We ran DFT-r2SCAN on CdHgSeTe [Pm, #6] and found that its E_f is -0.43 eV atom⁻¹.
We ran DFT-r2SCAN on ScTiV2P2 [I4mm, #107] and found that its V/N is 14.4 Å^3/atom.
We ran DFT-HSE06 on alpha-copper indium diselenide (+1.6% (110) biaxial strain) and found that its theoretical energy band gap is 0.75 eV. When unstrained CuInSe2 (chalcopyrite, I-42d) is measured, the band gap is 1.0 eV (298 K).
When HfRuGa5 [P4/mmm, #123] is calculated with DFT-HSE06, the polycrystalline shear modulus in the Voigt-Reuss-Hill approximation is 52.63 GPa, the Young's modulus (Voigt–Reuss–Hill average) is 137.9 GPa, the c11 is 207.5 GPa, the c12 is 42.50 GPa, the c13 is 100.8 GPa and the c33 is 196.8 GPa.
We ran r2SCAN+rVV10 on Sc6Li2CdGa3 [Immm] (remark: doubtful: it includes the strain energy of another functional's geometry) and found that its alloy formation enthalpy from the Fm-3m parent compounds Sc2CdGa and Sc2LiGa is -7.488 meV/atom.
We ran r2SCAN+SOC on PtPd2Ga [P4/mmm, #123] and found that its theoretical energy band gap is 0.00 eV.
When Nb4S3Se5 [P3m1] (-2.4% uniaxial strain along [1-100]) is calculated with optB86b-vdW, the density of electronic states g(E) within roughly 0.4 eV on either side of the Fermi level is 0.729 states/eV per atom.
When AgCuVSO3 [P1] is calculated with DFT (LDA) (remark: doubtful: it includes the strain energy of another functional's geometry), the E_f is -1.30 eV atom⁻¹.
When Ca2LaNbO6 [I4/m, #87] is calculated with DFT-r2SCAN, the V/N is 14.5 Å^3/atom.
When AgLaPt [P4/nmm, #129] is calculated with DFT-PBEsol (remark: without LO-TO splitting), the maximum zone-center phonon frequency (no LO-TO splitting) is 138 cm^-1.
We ran MACE-MPA-0 (machine-learned potential) on Nb4B2SnTe [P-6m2, #187] and found that its V/N is 16.4 Å^3/atom.
When InGa2Al3As6 [P3m1, #156] (fixed InGa2Al3P6 cell) is calculated with DFT-r2SCAN (remark: doubtful), the static ε_r is 10.7.
We ran r2SCAN+rVV10 on Cd4MnSe2Te3 [Imm2] (remark: not the ground state) and found that its net spin moment is 0.50 Bohr magnetons per atom.
We ran HSE03 on TaNb2Ru6Pt3 [C2/m, #12] and found that its V/N is 14.6 Å^3/atom.
We ran DFT-r2SCAN on Cu3NiAl8 [Pm-3m, #221] (fixed NiPt3Al8 cell) and found that its theoretical energy band gap is 0.00 eV.
When ScAlTa2O8 [P2/m, #10] is calculated with PET-OMAD-S (machine-learned potential), the V/N is 11.0 Å^3/atom.